Simulation summary

According to DFT-r2SCAN, amorphous Hf59Al41 oxynitride with 25% N (remark: a learned potential made the glass) has a static dielectric constant of 15.7. At the DFT-r2SCAN level, amorphous indium-arsenic-antimony-sulfur (13 at.% In, 39 at.% As, 17 at.% Sb and 31 at.% S) (remark: a learned potential made the glass) shows a static dielectric constant of 20.9. According to DFT-r2SCAN, amorphous Zr21.4Al10.9Hf2.8O64.9 (remark: a learned potential made the glass) has a static dielectric constant of 19.8. At the DFT-r2SCAN level, a-In2O3–SiO2–MgO–ZnO (26.6 mol% In2O3, 38 mol% SiO2, 17.7 mol% MgO, 17.7 mol% ZnO) (remark: a learned potential made the glass) shows a static dielectric constant of 10.7. According to DFT-r2SCAN, amorphous germanium-arsenic-antimony-tellurium (30 at.% Ge, 12 at.% As, 13 at.% Sb and 45 at.% Te) (remark: a learned potential made the glass) has a static dielectric constant of 30.1. According to DFT-r2SCAN, amorphous (Si0.27Te0.73)O2 (remark: a learned potential made the glass) has a static dielectric constant of 15.0. At the DFT-r2SCAN level, amorphous Ta11.3Zr10.4Hf9.7O68.6 (remark: a learned potential made the glass) shows a static dielectric constant of 19.2. At the DFT-r2SCAN level, amorphous In71Ga16Mg13 oxide (remark: a learned potential made the glass) shows a static dielectric constant of 15.0. At the DFT-r2SCAN level, amorphous Ta19.8La8.5Si3.1O68.6 (remark: a learned potential made the glass) shows a static dielectric constant of 17.4. At the DFT-r2SCAN level, amorphous Sn19.8Ga10.5Al5.8O64 (remark: a learned potential made the glass) shows a static dielectric constant of 12.8. According to DFT-r2SCAN, amorphous Al25.3Mg18.3O56.3 (remark: a learned potential made the glass) has a static dielectric constant of 9.42. At the DFT-r2SCAN level, amorphous Si20.1Al11.1P3.5O65.4 (remark: a learned potential made the glass) shows a static dielectric constant of 4.76. According to DFT-r2SCAN, amorphous La24.7Zr12.7O62.5 (remark: a learned potential made the glass) has a static dielectric constant of 25.1. According to DFT-r2SCAN, amorphous Si78Zr22 oxynitride with 76% N (remark: a learned potential made the glass) has a static dielectric constant of 11.7. At the DFT-r2SCAN level, amorphous Si16.7Al8.3P8.3O66.7 (remark: a learned potential made the glass) shows a static dielectric constant of 4.50. According to DFT-r2SCAN, amorphous La24.6Sr19.3O56.1 (remark: a learned potential made the glass) has a static dielectric constant of 19.3.